Calculated properties

| formula | space group | method | result |
|---|---|---|---|
| rhombohedral Ba2PI | R-3m | r2SCAN+rVV10 | nearest-neighbour Ba–P distance 3.19 Å; nearest-neighbour Ba–I distance 3.68 Å |
| FrYCdS3 | Cmcm | r2SCAN+rVV10 | nearest-neighbour Cd–S distance 2.48 Å; nearest-neighbour Y–S distance 2.78 Å; nearest-neighbour Fr–S distance 3.56 Å |
| orthorhombic MgIrB4 | Pbam | r²SCAN | closest B–B contact distance 1.68 Å; nearest-neighbour Ir–B distance 2.18 Å; nearest-neighbour Mg–B distance 2.55 Å |
| orthorhombic barium aluminum oxide (BaAl2O4) | Pnma | r²SCAN | nearest-neighbour Al–O distance 1.82 Å; nearest-neighbour Ba–O distance 2.62 Å |
| monoclinic La3Cu8Ga3 | C2/m | r²SCAN | nearest-neighbour Cu–Ga distance 2.42 Å; closest Cu–Cu contact distance 2.50 Å; nearest-neighbour La–Cu distance 2.81 Å |
| FeF2 | C2/m | r2SCAN+U | nearest-neighbour Fe–F distance 1.99 Å |
| hexagonal Nb2PtAl3 | P63/mmc | r²SCAN | nearest-neighbour Pt–Al distance 2.52 Å; closest Nb–Nb contact distance 2.83 Å |
| monoclinic ZrCrZn11 | C2/m | r²SCAN | closest Zn–Zn contact distance 2.52 Å; nearest-neighbour Cr–Zn distance 2.56 Å; nearest-neighbour Zr–Zn distance 3.03 Å |
| NiRuSi2 | P21 | r²SCAN | nearest-neighbour Ni–Si distance 2.35 Å; nearest-neighbour Ru–Si distance 2.37 Å |
| orthorhombic ordered LaSe0.25S0.75 | Cmmm | r2SCAN+rVV10 | nearest-neighbour La–S distance 2.89 Å; nearest-neighbour La–Se distance 3.03 Å |
| cubic AuInSn | F-43m | r²SCAN | nearest-neighbour Au–In distance 2.87 Å; nearest-neighbour Au–Sn distance 2.87 Å |
| tetragonal CaInSn2 | P4/mmm | r²SCAN | nearest-neighbour Ca–Sn distance 3.32 Å; nearest-neighbour In–Sn distance 3.32 Å |
| cubic NaSrPd4 | F-43m | r²SCAN | closest Pd–Pd contact distance 2.71 Å; nearest-neighbour Na–Pd distance 3.19 Å; nearest-neighbour Sr–Pd distance 3.19 Å |
| monoclinic CsTlF2 | C2/m | r²SCAN | nearest-neighbour Tl–F distance 2.34 Å; nearest-neighbour Cs–F distance 2.92 Å |
| tetragonal ScMgRh2 | P4/mmm | r²SCAN | nearest-neighbour Mg–Rh distance 2.72 Å; nearest-neighbour Sc–Rh distance 2.73 Å |
| rhombohedral Rb6PaO6 | R-3 | r²SCAN | nearest-neighbour Pa–O distance 2.18 Å; nearest-neighbour Rb–O distance 2.74 Å |
| tetragonal Ca2Cu3AlSi4 | P-4m2 | r²SCAN | nearest-neighbour Cu–Si distance 2.37 Å; nearest-neighbour Al–Si distance 2.49 Å; nearest-neighbour Ca–Cu distance 3.03 Å |
| RbP15 | P-1 | r2SCAN+rVV10 | closest P–P contact distance 2.14 Å; nearest-neighbour Rb–P distance 3.43 Å |
| Hf6ON2 | P-31m | r²SCAN | nearest-neighbour Hf–N distance 2.24 Å; nearest-neighbour Hf–O distance 2.28 Å |
| triclinic C16H10Br2F4N6O2 | P-1 | r2SCAN+rVV10 | nearest-neighbour C–Br distance 1.88 Å |
| rhombohedral ordered Mg1.5Zn3.5Ga | R-3m | r²SCAN | closest Zn–Zn contact distance 2.54 Å; nearest-neighbour Zn–Ga distance 2.64 Å; nearest-neighbour Mg–Zn distance 2.96 Å; nearest-neighbour Mg–Ga distance 3.01 Å |
| cubic La6YSe8 | Fm-3m | r2SCAN+rVV10 | nearest-neighbour Y–Se distance 2.91 Å; nearest-neighbour La–Se distance 3.02 Å |
| monoclinic Sm2CoGe2 | C2/m | r²SCAN | nearest-neighbour Co–Ge distance 2.40 Å; nearest-neighbour Sm–Ge distance 2.95 Å |
| tetragonal La2Rh4GeP3 | P-4m2 | r²SCAN | nearest-neighbour Rh–P distance 2.39 Å; nearest-neighbour Rh–Ge distance 2.43 Å; nearest-neighbour La–Ge distance 3.19 Å |